When a surface O atom (bonded to H and Zr, and to In of the adsorbate; level with the adsorbate-free surface's top heavy atom) beside the adsorbed product of the step O-H* + InMe3 → O-InMe2* + CH4 on ZrO2(-111) (monoclinic, hydroxylated, 2.3 terminal OH + 2.3 bridging OH + 2.3 H2O per nm²) (coverage 0.75 per nm²) is calculated with PBEsol ΔSCF on r²SCAN+rVV10 geometries (remark: its lab check passed, but had no case like this; the product may have lower forms), the E_B(O 1s) (adsorbate-free surface E_vac = 0, calibrated to one experimental line) is 536.07 eV and the O 1s core-level shift with respect to the substrate line is 1.41 eV.
We ran DD-PBE0 on HSE06 geometries on the F_O–S_O pair in monoclinic HfO2 (charge 0, spin 1/2, on the O site with 3 Hf at a mean 2.08 Å and the O site with 3 Hf at a mean 2.08 Å, about C1 symmetry, nucleus: O with 4 Hf at 2.12 to 2.28 Å, 2.14 Å from the atom with the most spin) (remark: this charge is never the stable one) and found that its isotropic hyperfine parameter a for ¹⁷O is 0.00 MHz, its anisotropic part b of the ¹⁷O hyperfine interaction (A∥ = a_iso + 2b) is -7.02 MHz, its nuclear quadrupole coupling constant of ¹⁷O is -0.45 MHz and its integrated spin magnetization in the atom's Voronoi volume is 0.082 electrons.
We ran ωB97M-V//r²SCAN+rVV10 on the reaction Al* + 3 F* + HBr(g) → Al vacancy + AlF2Br(g) + HF(g) at a top Al atom (originally bonded to 5 F) on α-AlF3(11-20) (1.39 nm² cell) (remark: r2SCAN+rVV10 missed its lab check on which materials etch) and found that its net reaction energy per atom removed is 4.27 eV.
When the reaction Ti-O + H2S → Ti-SH + H-O of one molecule with one Ti-O bond in amorphous TiO2 (at one 2.17 Å bond picked as typical, with the attacked Ti bonded to 6 O, and the leaving O to 3 Ti at angles of 102° and 112° to the bond) is calculated with r²SCAN+rVV10 (remark: barely checked against measurements; a learned potential made the glass; other bonds change too; probably about 0.2 eV too low, to judge by coupled cluster on molecules; the search is unsure in glasses with a metal; the attacked bond doesn't fully break; includes a lasting rearrangement of the glass), the barrier height ΔE‡ relative to the infinitely separated molecule and glass is 3.70 eV.
When interstitial O2 in amorphous In-Zn-O (In:Zn = 2:1) (mean over sites beside voids) is calculated with r2SCAN (remark: a learned potential made the glass; not checked against measurements, and a related check on crystals missed), the (0/-2) level's depth below the conduction band minimum is 0.21 eV and the (0/-1) level's depth below the conduction band minimum is 0.32 eV.
When the S_O–Zr_Si pair in quartz (SiO2) (No. 154) (charge +1, spin 1/2, about C1 symmetry, nucleus: Si with 3 O at 1.60 Å and 1 S at 2.13 Å, 2.13 Å from the atom with the most spin) is calculated with PBEsol on HSE06 geometries (remark: the isotropic part lacks core polarization), the ²⁹Si isotropic hf coupling (A_xx + A_yy + A_zz)/3 is 24.6 MHz and the axial spin-dipolar term b of the ²⁹Si A-tensor (A∥ = a_iso + 2b) is 0.45 MHz.
When the Os_Ga defect in zinc-blende GaAs (No. 216) (net spin 0 μB at charge +1 and 1 μB at charge 0) is calculated with HSE06 (remark: such values missed their lab check), the energy released on relaxing charge state +1 from the equilibrium geometry of charge state 0 to its own is 0.16 eV, the Huang–Rhys factor S for relaxation in charge state +1 from the geometry of charge state 0 is 11, the effective harmonic phonon energy of the q = +1 potential energy curve in the +1/0 configuration coordinate diagram is 13 meV, the energy released on relaxing charge state 0 from the equilibrium geometry of charge state +1 to its own is 0.16 eV, the Huang–Rhys factor S for relaxation in charge state 0 from the geometry of charge state +1 is 11 and the effective harmonic phonon energy of the q = 0 potential energy curve in the +1/0 configuration coordinate diagram is 14 meV.
We ran ωB97M-V/SMD//B3LYP-D4 on the aqueous reaction in which H2O2 combined with HCl oxidizes the silicon–silicon bond of SiH2(SiH3)-SiH3 (a molecular model of silicon) (3 further explicit waters, etchant at 1 mol/L, its parts already together, one-step oxidation) (remark: this method missed its lab check; the change with temperature is unreliable) and found that its log10 of the Eyring rate constant per bond (s⁻¹) at 80 °C and 1 M preassociated etchant is -8.3.
When the Ag_Ge defect in diamond-cubic Ge (at the measured lattice, charge +1, atom: Ge with 1 Ag at 2.43 Å and 3 Ge at 2.44 Å, 2.4 Å from the defect) is calculated with r2SCAN (remark: the ground state's spin is unsure), the ground-state Bader charge of Ge is -0.01 e and the change in Ge Bader charge relative to the perfect crystal is -0.01 e.
When the Pt_Si–H_i pair in Si-I (in its lowest form at each charge) is calculated with r2SCAN, the lowest principal value of the force dipole tensor at defect charge q = 0 (positive when it dilates the crystal) is -5.4 eV, the median of the three elastic dipole tensor eigenvalues for the defect with charge 0 (positive when the crystal tends to expand) is 3.6 eV and the P_1 in the 0 charge state (elastic dipole principal values ordered P_1 ≥ P_2 ≥ P_3, positive for dilatation of the crystal) is 4.3 eV.
We ran one-shot HSE06 on r²SCAN+rVV10 orbitals and geometries on a freestanding (201)-oriented antipolar Pbca Hf0.5Zr0.5O2 thin film with a thickness of 8 cation layers (indexed on a 10.0 × 5.2 × 5.1 Å cell, Hf and Zr in alternate planes, with 3 H2O taken up on each face per 75 Å² cell) (remark: the same calculation in r2SCAN+rVV10 missed its lab check) and found that its surface formation energy (mean of both faces, relative to the crystal and free H2O at 0 K) is 0.46 J m⁻² and its total-energy change on adsorption per H2O added to the pristine slab (negative if stabilizing) is -1.645 eV.
When the etch step *Ga + *PH2 + HBr(g) → *Ga-Br + PH3(g) (HBr turning PH2 into PH3; once the site has reacted with 2 HBr) on adsorbate-free GaP(110) (1.25 nm² cell) is calculated with r²SCAN+rVV10 (remark: the saddle covers only a later part of the step), the ΔE_ZPE for the barrier measured from the adsorbed state is -0.07 eV and the ZPE(TS) − ZPE(separated reactants) is -0.04 eV.
We ran rev-vdW-DF2 on SiH3SiHSiH3 adsorbed on Si-terminated CoSi2(111) precovered with 1.3 iPr-amd per nm² (1.49 nm² cell, iPr-amd: N,N'-diisopropylacetamidinate) (remark: an adsorbed state may be short-lived) and found that its net atoms-in-molecules (AIM) charge of the adsorbate is -0.15 e, its adsorption-induced work function shift Δφ is 0.23 eV and its wavenumber of the stiffest harmonic adsorbate mode is 2127 cm^-1.
When an ordered monolayer of the phosphonic acid C12H27O3P (R-PO(OH)2 → RPO3H* + ½ H2, R = dodecyl) on Re(0001) (clean surface) (5.08 molecules per nm², 1 per cell) is calculated with rev-vdW-DF2 (remark: not checked against measurements), the average reaction energy per adsorbate (uncoated surface and gas as reference, negative = favourable) is -3.21 eV, the area-normalised energy of reaction between the uncoated substrate and the vapour (negative when exothermic) is -16.3 eV/nm² and the work function of the unfunctionalized surface is 5.29 eV.
We ran LAK on r²SCAN geometries on an O atom (bonded to 1 In and 2 Ga; 3.98 Å from the defect) at an O vacancy holding two H (charge +2; as one H on metal and a hydroxyl; the missing O was bonded to 3 In and 1 Ga; nearest metals In at 2.0 Å, In at 2.2 Å, Ga at 2.4 Å, In at 2.8 Å and In at 3.8 Å) in amorphous indium gallium oxide with an atomic In:Ga ratio of 1:1 (remark: such values missed their lab check; a learned potential made the glass) and found that its ¹⁷O quadrupole coupling constant (C_Q) is 5.34 MHz.
We ran r²SCAN+rVV10 on W(110) slab, initially bare, with S surface coverage of 10.6 atoms per square nanometre (0.85 nm² cell) (remark: from a provisional projection) and found that its bond-averaged S-W ICOHP for added S atoms with W coordination number 3 is -3.56 eV and its mean ICOBI per S–W bond, added S with 3 W neighbours is 0.59.
When a C atom (bonded to 3 H and N; one of 8 alike) of intact adsorbed Sn(NMe2)4 on adsorbate-free Cu (111) facet (coverage 0.67 per nm²) is calculated with r²SCAN ΔSCF on r²SCAN+rVV10 geometries (remark: its lab check passed, but had no case like this; partly dissociated, with a bond stretched by over 18%; at best metastable, as a reacted form is lower; a charge-transfer final state, so the main line may lie higher), the E_B(C 1s) (E_F = 0, calibrated to one experimental line) is 285.18 eV.
We ran LAK + Landauer transport on Mo-for-Ti substitution at the (113) twin boundary of C54-TiSi2 (2.79 solute atoms per nm², with a the shortest axis and c the longest) (remark: the same calculation in r2SCAN missed its lab check on pure metals' clean boundaries; the solute hardly binds there; the solute's site lies off the boundary plane; may not be converged) and found that its change in specific resistance relative to the clean grain boundary is 0.37 fΩ m², its AR is 2.03 fΩ m², its average reflection probability R is 55.1 % and its Landauer G/A is 0.2714 ×10¹⁵ S/m².
When the reaction MoHCp(CO)3* → MoCp(CO)3* + H* on Mo(110) precovered with 9.1 CO per nm² (1.75 nm² cell) is calculated with harmonic transition-state theory on rev-vdW-DF2 (remark: this method missed its lab check on clean surfaces' barriers; may be too fast, as any rise to the separated fragments isn't counted), the log10 of the forward rate coefficient in s⁻¹ at 200 °C is 12.2, the log10 of the forward rate coefficient in s⁻¹ at 300 °C is 12.4 and the log10 of the forward rate coefficient in s⁻¹ at 400 °C is 12.5.
When (Sr, Hf) co-substituted perovskite BaTiO3 (1 Sr on Ba sites and 1 Hf on Ti sites per 8 formula units) (one quasi-random cell, stress-free, space group R3m, pseudocubic axes a ≤ b ≤ c) is calculated with LDA (remark: not checked against measurements), the lattice parameter along the a axis is 3.964 angstrom, the unit-cell dimension b is 3.964 angstrom, the cell length c is 3.964 angstrom, the V/Z is 62.30 Å^3, the average M–X–M angle between connected octahedra is 174.1 ° and the max(abs(α − 90°), abs(β − 90°), abs(γ − 90°)) is 0.1 °.
We ran r²SCAN with a full core hole on the mean spectrum of 56 random O atoms in amorphous 4:1:1 indium-gallium-zinc oxide (defect-free, 1 eV broadening, energy scale calibrated to ZnO's measured peak) (remark: such values missed their lab check; a learned potential made the glass) and found that its rising-edge energy at 0.25 Mb in the O K-edge absorption spectrum is 531.71 eV, its centroid energy of the O K-edge absorption spectrum between 528 and 548 eV is 538.33 eV, its O K-edge XAS peak position (1st of 2 peaks) is 533.8 eV and its O K-edge photoabsorption peak location (no. 2 of 2) is 537.6 eV.
When the Cl_i defect in ZnMgO2 (No. 26) (an ordered alloy) is calculated with DD-RSH-CAM (remark: a lower state may be missing; the host's gap may be too wide; the guest may have taken a host atom's site; this method missed its lab check), the (+1/-1) level relative to the valence band maximum is 3.96 eV and the (+1/-1) level's depth below the conduction band minimum is 1.77 eV.
When a vacancy of N in Si2N2O (Cmc21) (charge +3, atom: N with 4 Si at 1.79 to 2.04 Å, 4.5 Å from the defect) is calculated with r²SCAN ΔSCF (remark: such values missed their lab check; metastable, as the same atoms form a lower defect; a lower, rearranged state exists), the N 1s core-level shift relative to the perfect crystal is 2.64 eV, the initial-state component of the nitrogen 1s XPS chemical shift, referenced to the defect-free host is 2.96 eV and the final-state contribution to the N 1s core-level shift relative to the perfect crystal is -0.32 eV.
When the aqueous cleavage of the Si-O bond of Si(OH)3-OGe(OH)3 (a cluster model of SiGe's oxide) by F⁻ with NH4⁺ (3 further explicit waters, etchant at 1 mol/L, its parts already together, associative path) is calculated with ωB97M-V/SMD//B3LYP-D4 (remark: this method missed its lab check), the electronic energy of the reactant complex relative to the isolated reactants is -77.3 kJ mol⁻¹, the electronic energy of TS1 (Si–F bond formation) relative to the isolated reactants is -50.5 kJ mol⁻¹, the ΔE_elec of the intermediate (adduct) vs. separated reactants is -76.3 kJ mol⁻¹, the electronic energy of TS2 (Si-O bond cleavage) relative to the separated reactants is -30.1 kJ mol⁻¹ and the ΔE_el(separated reactants → product complex) is -58.6 kJ mol⁻¹.
We ran HISS on a •N≡Ga3 dangling bond with an added F, near the interface of SiO2 on polar-face GaN (1.1 Å into the GaN from interface 2, the N face, (000-1), of GaN against SiO2) (remark: one site in one model; the site was built around H, so may be tight; a lower structure may be missing; not checked against measurements) and found that its binding energy of F relative to a free F atom (positive if bound), charge state 0 before and after binding is 1.88 eV and its energy cost of removing the bound F as a free atom with E_F at mid-gap of GaN is 1.88 eV.
When the reaction 1/2 [Cu(iPr-amd)]2(g) + 2 [AlH(CH3)2]2(g) → CuAl(s) + Al(iPr-amd)(CH3)2(g) + 2 Al(CH3)3(g) + 2 H2(g) (iPr-amd: N,N'-diisopropylacetamidinate) is calculated with ωB97M(2) with measured sublimation enthalpies and rev-vdW-DF2's formation energy of the solid (remark: the same calculation in ωB97M-V missed its lab check), the enthalpy change of the reaction at 298 K is -0.86 eV.
When the reaction Zr* + 4 F* + 3 H2(g) → ZrH3F(g) + 3 HF(g) at the added Zr atom (originally bonded to 6 F) on β-ZrF4(100) with one added ZrF4 unit (1.54 nm² cell) is calculated with HSE06-D3(BJ)//r²SCAN+rVV10 (remark: r2SCAN+rVV10 missed its lab check on which materials etch), the net reaction energy per atom removed is 8.18 eV.
We ran HSE06 on an As dangling bond backed by one each of As, Ga and In, with an Cl atom added, near the interface of Al2O3 on As-terminated In0.5Ga0.5As(001) (1.3 Å into the In0.5Ga0.5As from interface 2, the lower As-terminated (001) face of In0.5Ga0.5As against Al2O3) (remark: one site in one model; the passivant also bonds to other atoms) and found that its total spin moment in charge state 0 is 0.00 μ_B, its distance from the Cl atom to its nearest bonded neighbor, As, in the 0 charge state is 2.318 angstrom and its IAO charge on the chlorine atom (q = 0) is -0.15 e.
We ran r2SCAN on one H sitting in an O vacancy of amorphous In-Zn oxide having In:Zn = 1:5 (charge 0, with H bonded to In at 1.81 Å, In at 1.92 Å, and 2.75 Å from the nearest O) (remark: a learned potential made the glass) and found that its QTAIM charge of H is -0.44 e.
We ran PBEsol + harmonic transition-state theory on rescaled r²SCAN geometries and vibrations on P_i diffusion in TiC (No. 225) (at rest P takes a site of C and pushes that atom out) (remark: not checked against measurements; the lowest interstitial has a host atom off its site, which may take a high barrier to reach; in the undisturbed crystal it would dissolve less, bind to vacancies more strongly and perhaps move faster; a lower path may have been missed; most of the impurity would be trapped at vacancies, so a measured diffusivity would be lower; reaching this path from the most stable site may cost more) and found that its common logarithm of the diffusion constant in m² s⁻¹ at 100 °C is -57.6, its common logarithm of the diffusion constant in m² s⁻¹ at 400 °C is -35.2, its common logarithm of the diffusion constant in m² s⁻¹ at 800 °C is -24.8, its activation energy for diffusion from the Arrhenius slope at 400 °C is 3.72 eV and its base-10 logarithm of the Arrhenius prefactor for diffusion in m²/s at 400 °C is -7.3.
When an ordered monolayer of the amine C12H27N (R-NH2 → RNH2*, R = dodecyl) on uncoated RuAl(110) substrate (3.99 molecules per nm², 1 per cell) is calculated with r²SCAN+rVV10 on rev-vdW-DF2 geometries (remark: not checked against measurements; r2SCAN+rVV10's magnetism here may be an artefact), the average reaction energy per adsorbate (uncoated surface and gas as reference, negative = favourable) is -2.10 eV and the work function of the unfunctionalized surface is 4.81 eV.
We ran transition-state theory on r²SCAN+rVV10 on the etch step CH3Cl(g) → CH3 (on 1 P) + Cl (on 1 In) (CH3Cl breaking its C-Cl bond) on adsorbate-free InP(110) (1.47 nm² cell) (remark: not checked against measurements) and found that its common logarithm of the reaction frequency per free site in s⁻¹ at 25 °C, gas supplied at 1 Torr is 2.0, its common logarithm of the reaction frequency per free site in s⁻¹ at 250 °C, gas supplied at 1 Torr is 2.0, its common logarithm of the reaction frequency per free site in s⁻¹ at 600 °C, gas supplied at 1 Torr is 2.2, its log10 of the surface reaction rate constant in s⁻¹ at 25 °C, from the adsorbed state is 3.4, its log10 of the surface reaction rate constant in s⁻¹ at 250 °C, from the adsorbed state is 7.2 and its log10 of the surface reaction rate constant in s⁻¹ at 600 °C, from the adsorbed state is 9.2.